DFT results

| formula | case | theory | remark | result |
|---|---|---|---|---|
| Mo on Al's site in a stack of amorphous Al2O3 between Mo(110) electrodes | 9.0 Å from the electrode's outer plane at interface 1, in the amorphous Al2O3, at a site bonded to 4 O, 8.9×10¹³ per cm² | DFT (r2SCAN) | one site in one model; another charge is nearly as low | charge state q(E_F = E_F,electrode) 0.00 e; defect-to-electrode electron transfer (Bader charge analysis) -0.01; net atomic charge of Mo from Bader analysis 1.89 e; shortest bond length of the Mo atom, to O 2.03 Å |
| V_O in TiN(001)/m-ZrO₂(010)/TiN(001) with 5.5 additional O/nm² | site in the monoclinic-phase ZrO₂ film with 3 Zr bonds, 6.7 Å from the electrode's outermost plane at interface 2, 9.2×10¹³ cm⁻² | hybrid DFT (HSE06) | one site in one model | charge state q(E_F = E_F,electrode) 2 e; defect-to-electrode electron transfer (Bader charge analysis) 0.78; shortest Zr···Zr distance across the vacancy site 3.69 Å |
| interstitial H in a stack of amorphous HfO₂ between TiN(001) electrodes with 5.2 extra O per nm² | interface 1, 6.1 Å from the electrode's outer plane, in the amorphous HfO₂ film, 8.6×10¹³ /cm² | DFT (r2SCAN) | one site in one model | charge state q(E_F = E_F,electrode) 1 e; defect-to-electrode electron transfer (Bader charge analysis) 0.46; net atomic charge of H from Bader analysis 0.63 e; shortest bond length of the H atom, to O 0.980 Å |
| Al incorporated in place of Hf in a stack of (010)-oriented monoclinic HfO₂ between (110)-oriented molybdenum electrodes with 5.6 additional O per nm² | site in the monoclinic-phase HfO₂ film with 7 O bonds, 10.6 Å from the electrode's outermost plane at interface 2, 9.4×10¹³ cm⁻² | DFT (r2SCAN) | one site in one model | charge state q(E_F = E_F,electrode) -1 e; defect-to-electrode electron transfer (Bader charge analysis) -0.36; net atomic charge of Al from Bader analysis 2.60 e; shortest bond length of the Al atom, to O 1.85 Å |